Calculated properties

product complex of the vapor-phase ligand redistribution MoF5 + AlI3 → MoF4I + AlFI2, in the doublet electronic state
functional: ωB97X-D3(BJ)
aluminum–fluorine distance for the bond that the reaction forms: 1.65 Å
MBO(Al–F) for the bond formed during the reaction: 1.14

intermediate in the gas-phase exchange of ligands between ReF6 and AlI3 to give ReF5I and AlFI2, doublet, old and new bonds both present
functional: ωB97X-D3(BJ)
aluminum–fluorine distance for the bond that the reaction forms: 1.75 Å
MBO(Al–F) for the bond formed during the reaction: 0.73